Simulation summary

## Ta(110) (clean surface), ordered monolayer of the carboxylic acid C13H23F3O2 (R-COOH → RCOO* + ½ H2, R = 12,12,12-trifluorododecyl), 3.72 molecules/nm², 2 per cell
r²SCAN+rVV10 on rev-vdW-DF2 geometries results
remark: not checked against measurements
WF of the uncoated surface: 5.01 eV

## Al(111) (clean surface), ordered monolayer of the phosphonic acid C6H6F9O3P (R-PO(OH)2 → RPO3H* + ½ H2, R = 1H,1H,2H,2H-perfluorohexyl), 2.9 molecules/nm², 1 per cell
rev-vdW-DF2 results
remark: not checked against measurements
WF of the uncoated surface: 4.22 eV

## Ag(111) (clean surface), ordered monolayer of the phosphonic acid C6H2F5O3P (R-PO(OH)2 → RPO3H* + ½ H2, R = pentafluorophenyl), 2.78 molecules/nm², 1 per cell
optB88-vdW on rev-vdW-DF2 geometries results
remark: not checked against measurements; noisy by about 0.05 eV
WF of the uncoated surface: 4.79 eV

## Ni(111) (clean surface), ordered monolayer of the alcohol C8H18O (R-OH → RO* + ½ H2, R = octyl), 4.81 molecules/nm², 1 per cell
optB88-vdW on rev-vdW-DF2 geometries results
remark: not checked against measurements; noisy by about 0.05 eV
WF of the uncoated surface: 5.38 eV

## pristine RuAl(110), ordered monolayer of the phosphonic acid C12H24F3O3P (R-PO(OH)2 → RPO3H* + ½ H2, R = 12,12,12-trifluorododecyl), 3.19 molecules/nm², 2 per cell
optB88-vdW on rev-vdW-DF2 geometries results
remark: not checked against measurements; r2SCAN+rVV10's magnetism here may be an artefact; noisy by about 0.05 eV
WF of the uncoated surface: 4.92 eV

## unpassivated tetragonal W2N(001) slab with the β-Mo2N structure, ordered monolayer of the thiol C8H18S (R-SH → RS* + ½ H2, R = octyl), 3.64 molecules/nm², 2 per cell
rev-vdW-DF2 results
remark: not checked against measurements
WF of the uncoated surface: 4.23 eV

## bare Cu(110), ordered monolayer of the phosphonic acid C18H39O3P (R-PO(OH)2 → RPO3H* + ½ H2, R = octadecyl), 3.19 molecules per nm², 2 per cell
rev-vdW-DF2 results
remark: not checked against measurements
WF of the uncoated surface: 4.73 eV

## Ir(111) (clean surface), ordered monolayer of the phosphonic acid C6H7O3P (R-PO(OH)2 → RPO3H* + ½ H2, R = phenyl), 3.93 molecules/nm², 2 per cell
r²SCAN+rVV10 on rev-vdW-DF2 geometries results
remark: not checked against measurements
WF of the uncoated surface: 5.65 eV

## Co(0001) (clean surface), ordered monolayer of the alcohol C10H5F17O (R-OH → RO* + ½ H2, R = 1H,1H,2H,2H-perfluorodecyl), 3.17 molecules/nm², 1 per cell
optB88-vdW on rev-vdW-DF2 geometries results
remark: not checked against measurements; noisy by about 0.05 eV
WF of the uncoated surface: 5.24 eV

## bare Pt(111), ordered monolayer of the carboxylic acid C8H8O2 (R-COOH → RCOO* + ½ H2, R = benzyl), 4.28 molecules per nm², 2 per cell
optB88-vdW on rev-vdW-DF2 geometries results
remark: not checked against measurements; noisy by about 0.05 eV
WF of the uncoated surface: 5.98 eV

## Au(111) (clean surface), ordered monolayer of the carboxylic acid C12H22O2 (R-COOH → RCOO* + ½ H2, R = undec-10-enyl), 4.58 molecules/nm², 1 per cell
optB88-vdW on rev-vdW-DF2 geometries results
remark: not checked against measurements; noisy by about 0.05 eV; without the herringbone reconstruction
WF of the uncoated surface: 5.46 eV

## Pd(111) (clean surface), ordered monolayer of the carboxylic acid C11H5F17O2 (R-COOH → RCOO* + ½ H2, R = 1H,1H,2H,2H-perfluorodecyl), 2.54 molecules/nm², 1 per cell
BEEF-vdW on rev-vdW-DF2 geometries results
remark: not checked against measurements; r2SCAN+rVV10's magnetism here may be an artefact
WF of the uncoated surface: 5.47 eV

## Re(0001) (clean surface), ordered monolayer of the phosphonic acid C4H11O3P (R-PO(OH)2 → RPO3H* + ½ H2, R = butyl), 3.81 molecules/nm², 1 per cell
optB88-vdW on rev-vdW-DF2 geometries results
remark: not checked against measurements; noisy by about 0.05 eV
WF of the uncoated surface: 5.27 eV

## bare WC(0001), ending in W, ordered monolayer of the carboxylic acid C9H18O2 (R-COOH → RCOO* + ½ H2, R = octyl), 5.47 molecules per nm², 2 per cell
optB88-vdW on rev-vdW-DF2 geometries results
remark: not checked against measurements; noisy by about 0.05 eV
WF of the uncoated surface: 5.08 eV

## Rh(111) (clean surface), ordered monolayer of the thiol C12H23F3S (R-SH → RS* + ½ H2, R = 12,12,12-trifluorododecyl), 4.6 molecules/nm², 2 per cell
optB88-vdW on rev-vdW-DF2 geometries results
remark: not checked against measurements; noisy by about 0.05 eV
WF of the uncoated surface: 5.47 eV

## bare RuO2(110), ordered monolayer of the sulfonic acid C8H18O3S (R-SO3H → RSO3* + H*, R = octyl, H* on a surface anion), 2.55 molecules per nm², 1 per cell
r²SCAN+rVV10 on rev-vdW-DF2 geometries results
remark: not checked against measurements; r2SCAN+rVV10's magnetism here may be an artefact
WF of the uncoated surface: 5.60 eV